With PBEsol + non-self-consistent spin-orbit coupling on rescaled r2SCAN geometries, we obtain for a free-standing 0.54 nm thick (010) film of PtSi (Pnma) (3-monolayer film, J ∥ [100], 300 K) (remark: not checked against measurements) a ballistic conductance per width of 3.79 G₀/nm, a ballistic conductance per cross-sectional area of 0.545 ×10¹⁵ S/m², a ratio to the bulk's ballistic conductance per area of 1.21 and a ratio to the bulk's conductivity (at the same constant relaxation time) of 0.755.

Calculations on a free-standing 0.56 nm thick (111) film of PtAl (P213) (8 atomic layers, unlike faces with the top one Pt-terminated and cut 0.87 Å above the next Al layer, 300 K, current along [10-1]) with PBEsol on rescaled r2SCAN geometries (remark: not checked against measurements) yield a ballistic conductance per width of 3.28 G₀/nm, a ballistic conductance per cross-sectional area of 0.452 ×10¹⁵ S/m², a ratio to the bulk's ballistic conductance per area of 2.23 and a ratio to the bulk's conductivity (at the same constant relaxation time) of 1.67.

With PBEsol on rescaled r2SCAN geometries, we obtain for a free-standing 0.68 nm thick (110) film of Ir (Fm-3m) (5 atomic planes, ordered array of 9.5 N adatoms per nm² on the upper surface, at 300 K, current flow in the [001] direction) (remark: not checked against measurements) a ballistic conductance per width (Fermi level shifted by -0.2 eV) of 7.55 G₀/nm, a ballistic conductance per width (Fermi level shifted by -0.1 eV) of 9.39 G₀/nm, a ballistic conductance per width (Fermi level shifted by +0.1 eV) of 8.26 G₀/nm and a ballistic conductance per width (Fermi level shifted by +0.2 eV) of 7.78 G₀/nm.

With PBEsol on rescaled r2SCAN geometries, we obtain for a free-standing 0.84 nm thick (110) film of RhAl (Pm-3m) (4-monolayer film, J ∥ [001], 300 K) (remark: not checked against measurements) a ballistic conductance per width (Fermi level shifted by -0.2 eV) of 7.91 G₀/nm, a ballistic conductance per width (Fermi level shifted by -0.1 eV) of 8.13 G₀/nm, a ballistic conductance per width (Fermi level shifted by +0.1 eV) of 7.76 G₀/nm and a ballistic conductance per width (Fermi level shifted by +0.2 eV) of 7.73 G₀/nm.

Calculations on a free-standing 0.44 nm thick (110) film of Au (Fm-3m) (3-monolayer film, J ∥ [001], 300 K) with r2SCAN (remark: not checked against measurements) yield a ballistic conductance per width of 5.03 G₀/nm, a ballistic conductance per cross-sectional area of 0.890 ×10¹⁵ S/m², a ratio to the bulk's ballistic conductance per area of 1.03 and a ratio to the bulk's conductivity (at the same constant relaxation time) of 0.815.

Calculations on a free-standing 1.81 nm thick (111) film of RuAl (Pm-3m) (21 atomic layers, both faces Al-terminated, 300 K, current along [1-21]) with PBEsol on rescaled r2SCAN geometries (remark: not checked against measurements) yield a ballistic conductance per width of 18.7 G₀/nm, a ballistic conductance per cross-sectional area of 0.804 ×10¹⁵ S/m², a ratio to the bulk's ballistic conductance per area of 0.585 and a ratio to the bulk's conductivity (at the same constant relaxation time) of 0.329.

With PBEsol on rescaled r2SCAN geometries, we obtain for a free-standing 1.75 nm thick (0001) film of MoP (P-6m2) (11 atomic planes, Mo termination on each side, ordered N adsorption on the top surface at 5.5 atoms nm⁻², [1-100] transport at 300 K) (remark: not checked against measurements) a ballistic conductance per width (Fermi level shifted by -0.2 eV) of 12.1 G₀/nm, a ballistic conductance per width (Fermi level shifted by -0.1 eV) of 11.4 G₀/nm, a ballistic conductance per width (Fermi level shifted by +0.1 eV) of 10.7 G₀/nm and a ballistic conductance per width (Fermi level shifted by +0.2 eV) of 10.5 G₀/nm.

Calculations on a free-standing 0.59 nm thick (001) film of NbAs (I41md) (non-symmetric slab, 4 layers of atoms, niobium-terminated upper face decorated with ordered chlorine adatoms (8.3 nm⁻²), at 300 K, current parallel to the more resistive <100> axis in the film plane) with PBEsol on rescaled r2SCAN geometries (remark: not checked against measurements) yield a ballistic conductance per width (Fermi level shifted by -0.2 eV) of 3.14 G₀/nm, a ballistic conductance per width (Fermi level shifted by -0.1 eV) of 2.39 G₀/nm, a ballistic conductance per width (Fermi level shifted by +0.1 eV) of 2.31 G₀/nm and a ballistic conductance per width (Fermi level shifted by +0.2 eV) of 2.24 G₀/nm.

With r2SCAN, we obtain for a free-standing 1.95 nm thick (100) film of IrAl (Pm-3m) (conduction along [011] at 300 K, 13 layers of atoms, each face ending in aluminum) (remark: not checked against measurements; the relaxation wasn't fully converged; magnetic here, unlike the bulk, perhaps spuriously) a ballistic conductance per width (Fermi level shifted by -0.2 eV) of 7.78 G₀/nm, a ballistic conductance per width (Fermi level shifted by -0.1 eV) of 7.76 G₀/nm, a ballistic conductance per width (Fermi level shifted by +0.1 eV) of 9.22 G₀/nm and a ballistic conductance per width (Fermi level shifted by +0.2 eV) of 10.9 G₀/nm.

Calculations on a free-standing 1.84 nm thick (010) film of NiSi (Pnma) (11 atomic planes, ordered array of 3.5 H adatoms per nm² on the upper surface, at 300 K, current flow in the [100] direction) with PBEsol on rescaled r2SCAN geometries (remark: not checked against measurements) yield a ballistic conductance per width (Fermi level shifted by -0.2 eV) of 10.9 G₀/nm, a ballistic conductance per width (Fermi level shifted by -0.1 eV) of 11.5 G₀/nm, a ballistic conductance per width (Fermi level shifted by +0.1 eV) of 12.3 G₀/nm and a ballistic conductance per width (Fermi level shifted by +0.2 eV) of 12.3 G₀/nm.

With RPBE on rescaled r2SCAN geometries, we obtain for a free-standing 0.64 nm thick (100) film of TiN (Fm-3m) (3 atomic planes, ordered array of 5.6 N adatoms per nm² on the upper surface, at 300 K, current flow in the [011] direction) (remark: not checked against measurements) a ballistic conductance per width (Fermi level shifted by -0.2 eV) of 5.67 G₀/nm, a ballistic conductance per width (Fermi level shifted by -0.1 eV) of 6.91 G₀/nm, a ballistic conductance per width (Fermi level shifted by +0.1 eV) of 7.46 G₀/nm and a ballistic conductance per width (Fermi level shifted by +0.2 eV) of 8.59 G₀/nm.

With r2SCAN, we obtain for a free-standing 0.61 nm thick (111) film of CoSi2 (Fm-3m) (atomic layers: 6, termination: Si on Co (both surfaces), as-cut outer layer spacing: 0.77 Å, adsorbate: Cl (ordered, top surface), coverage: 8.2 atoms/nm², temperature: 300 K, current direction: [1-21]) (remark: not checked against measurements) a ballistic conductance per width (Fermi level shifted by -0.2 eV) of 5.41 G₀/nm, a ballistic conductance per width (Fermi level shifted by -0.1 eV) of 4.87 G₀/nm, a ballistic conductance per width (Fermi level shifted by +0.1 eV) of 3.62 G₀/nm and a ballistic conductance per width (Fermi level shifted by +0.2 eV) of 3.42 G₀/nm.

Calculations on a free-standing 1.42 nm thick (111) film of Ag (Fm-3m) (6-monolayer film, J ∥ [10-1], 300 K) with PBEsol on rescaled r2SCAN geometries (remark: not checked against measurements) yield a ballistic conductance per width (Fermi level shifted by -0.2 eV) of 16.6 G₀/nm, a ballistic conductance per width (Fermi level shifted by -0.1 eV) of 16.5 G₀/nm, a ballistic conductance per width (Fermi level shifted by +0.1 eV) of 17.0 G₀/nm and a ballistic conductance per width (Fermi level shifted by +0.2 eV) of 17.4 G₀/nm.

With PBEsol on rescaled r2SCAN geometries, we obtain for a free-standing 0.69 nm thick (111) film of TiAl (P4/mmm) (indices of the four-atom cell, 3 atomic layers, 300 K, current along [11-2]) (remark: not checked against measurements; functionals differ widely on its moments; another spin state competes) a ballistic conductance per width (Fermi level shifted by -0.2 eV) of 4.38 G₀/nm, a ballistic conductance per width (Fermi level shifted by -0.1 eV) of 4.88 G₀/nm, a ballistic conductance per width (Fermi level shifted by +0.1 eV) of 6.52 G₀/nm and a ballistic conductance per width (Fermi level shifted by +0.2 eV) of 6.37 G₀/nm.

Calculations on a free-standing 0.5 nm thick (100) film of TaP (I41md) (3 atomic layers, 300 K, current along [010]) with PBEsol on rescaled r2SCAN geometries (remark: not checked against measurements) yield a ballistic conductance per width (Fermi level shifted by -0.2 eV) of 2.70 G₀/nm, a ballistic conductance per width (Fermi level shifted by -0.1 eV) of 3.06 G₀/nm, a ballistic conductance per width (Fermi level shifted by +0.1 eV) of 3.76 G₀/nm and a ballistic conductance per width (Fermi level shifted by +0.2 eV) of 3.65 G₀/nm.

With r2SCAN, we obtain for a free-standing 4.12 nm thick (0001) film of WC (P-6m2) (conduction along [1-100] at 300 K, 29 layers of atoms, each face ending in tungsten) (remark: not checked against measurements) a ballistic conductance per width of 15.5 G₀/nm, a ballistic conductance per cross-sectional area of 0.292 ×10¹⁵ S/m², a ratio to the bulk's ballistic conductance per area of 1.10 and a ratio to the bulk's conductivity (at the same constant relaxation time) of 1.08.

Calculations on a free-standing 0.76 nm thick (110) film of Cu (Fm-3m) (6 atomic layers, with 5.5 N atoms/nm² adsorbed in an ordered layer on the top face, 300 K, current along [001]) with PBEsol on rescaled r2SCAN geometries (remark: not checked against measurements) yield a ballistic conductance per width of 4.77 G₀/nm, a ballistic conductance per cross-sectional area of 0.489 ×10¹⁵ S/m², a ratio to the bulk's ballistic conductance per area of 0.437, a ratio to the bulk's conductivity (at the same constant relaxation time) of 0.305 and a ratio to the clean film's ballistic conductance (along the same crystal direction) of 0.462.

With r2SCAN, we obtain for a free-standing 0.16 nm thick (100) film of Mo (Im-3m) (conduction along [011] at 300 K, thickness of 1 atomic plane) (remark: not checked against measurements; the relaxation wasn't fully converged; magnetic here, unlike the bulk, perhaps spuriously) a ballistic conductance per width of 3.89 G₀/nm, a ballistic conductance per cross-sectional area of 1.91 ×10¹⁵ S/m², a ratio to the bulk's ballistic conductance per area of 1.66, a ratio to the bulk's conductivity (at the same constant relaxation time) of 1.19 and a share of the ballistic conductance in the majority spin channel of 69 %.

Calculations on a free-standing 0.23 nm thick (110) film of WSi2 (I4/mmm) (1 atomic layer, 300 K, current along [1-10]) with r2SCAN (remark: not checked against measurements; magnetic here, unlike the bulk, perhaps spuriously) yield a ballistic conductance per width of 4.97 G₀/nm, a ballistic conductance per cross-sectional area of 1.70 ×10¹⁵ S/m², a ratio to the bulk's ballistic conductance per area of 12.9, a ratio to the bulk's conductivity (at the same constant relaxation time) of 16.1 and a share of the ballistic conductance in the majority spin channel of 41 %.

Calculations on a free-standing 0.76 nm thick (10-10) film of TaN (P-6m2) (asymmetric slab of 6 atomic layers, Ta-terminated top surface, T = 300 K, transport along [1-210]) with r2SCAN (remark: not checked against measurements) yield a ballistic conductance per width (Fermi level shifted by -0.2 eV) of 6.00 G₀/nm, a ballistic conductance per width (Fermi level shifted by -0.1 eV) of 6.08 G₀/nm, a ballistic conductance per width (Fermi level shifted by +0.1 eV) of 6.71 G₀/nm and a ballistic conductance per width (Fermi level shifted by +0.2 eV) of 7.52 G₀/nm.

Calculations on a free-standing 0.44 nm thick (100) film of CoSi (P213) (slab of 8 atomic layers ending in Co/Si on each side, both truncated 0.87 Å above the next Co/Si plane, 300 K, current flow along the in-plane <100> axis of lower conductance) with RPBE on rescaled r2SCAN geometries (remark: not checked against measurements; the relaxation wasn't fully converged; functionals differ widely on its moments; a lower magnetic state may have been missed) yield a ballistic conductance per width of 1.97 G₀/nm, a ballistic conductance per cross-sectional area of 0.342 ×10¹⁵ S/m², a ratio to the bulk's ballistic conductance per area of 4.54 and a ratio to the bulk's conductivity (at the same constant relaxation time) of 6.22.

With r2SCAN, we obtain for a free-standing 3.04 nm thick (100) film of Rh (Fm-3m) (16-monolayer film, J ∥ [001], 300 K) (remark: not checked against measurements) a ballistic conductance per width (Fermi level shifted by -0.2 eV) of 72.4 G₀/nm, a ballistic conductance per width (Fermi level shifted by -0.1 eV) of 73.1 G₀/nm, a ballistic conductance per width (Fermi level shifted by +0.1 eV) of 73.8 G₀/nm and a ballistic conductance per width (Fermi level shifted by +0.2 eV) of 74.1 G₀/nm.

Calculations on a free-standing 2.96 nm thick (101) film of MoSi2 (I4/mmm) ([010] transport at 300 K, 30 atomic layers, two Si-terminated surfaces with an as-cut outer Si–Mo interlayer distance of 0.99 Å) with PBEsol + non-self-consistent spin-orbit coupling on rescaled r2SCAN geometries (remark: not checked against measurements) yield a ballistic conductance per width (Fermi level shifted by -0.2 eV) of 11.7 G₀/nm, a ballistic conductance per width (Fermi level shifted by -0.1 eV) of 10.4 G₀/nm, a ballistic conductance per width (Fermi level shifted by +0.1 eV) of 9.02 G₀/nm and a ballistic conductance per width (Fermi level shifted by +0.2 eV) of 7.19 G₀/nm.

With r2SCAN, we obtain for a free-standing 1.17 nm thick (110) film of Nb (Im-3m) (5-monolayer film, J ∥ [001], 300 K) (remark: not checked against measurements) a ballistic conductance per width (Fermi level shifted by -0.2 eV) of 28.2 G₀/nm, a ballistic conductance per width (Fermi level shifted by -0.1 eV) of 25.9 G₀/nm, a ballistic conductance per width (Fermi level shifted by +0.1 eV) of 24.0 G₀/nm and a ballistic conductance per width (Fermi level shifted by +0.2 eV) of 23.2 G₀/nm.